compound	case	method	remark	result
amorphous In-Ga-Zn oxide (In:Ga:Zn = 1:2:1)	Ga atom (neighbours O at 1.86, 1.87, 1.88 and 1.93 Å; nearest metal Ga at 2.89 Å; 2.59 Å from the defect) at an O vacancy (charge +2; the missing O was bonded to 1 In and 2 Ga; nearest metals Ga at 2.0 Å, In at 2.4 Å, Ga at 2.6 Å, Zn at 2.6 Å and In at 3.2 Å)	LAK ΔSCF on r²SCAN geometries	not checked against measurements; a learned potential made the glass; includes a lasting rearrangement of the glass; without the cell's charged background, about 0.2 eV higher per unit of positive charge	XPS chemical shift ΔE_b of the Ga 2p level relative to its mean in the defect-free film 0.60 eV
bare Ru(0001)	tricarbonyl(trimethylenemethane)ruthenium adsorbed on a full inhibitor layer of butanethiol (bound by BuSH → C4H9S* + ½ H2; 5.7 per nm²), less one molecule per cell,, 1.57 nm² cell	transition-state theory on optB88-vdW//r²SCAN+rVV10	not checked against measurements; the adsorbed precursor has a lower state, perhaps behind a barrier; with estimated vibrations	log10 of the rate constant for non-dissociative desorption in s⁻¹ at 150 °C 10.6; log10 of the rate constant for non-dissociative desorption in s⁻¹ at 250 °C 12.0; log10 of the rate constant for non-dissociative desorption in s⁻¹ at 350 °C 12.8